Simulation summary

KZnP [P63/mmc], (11-20) surface, 4.0 Å film by PBEsol -> EA 1.75 eV